DFT results

When the band of the Si-O stretch of OH bonded to Si (mixed with the bend of OH bonded to Si; motion of the slab's own bonds; the higher in wavenumber of 2 such; one mode per cell) at the reacting site after the step O-H* + SiCl4 → O-SiCl3* + HCl on amorphous SiO2 slab bearing 4.1 OH per square nanometer of surface (1.5 nm² surface cell) is calculated with r²SCAN+rVV10 (remark: one small patch, and a learned potential made the glass; the product may have lower forms), the mean length of the stretching bonds is 1.630 Å and the Cartesian force constant between the bond's two atoms (along the bond) is 26.0 eV/Å².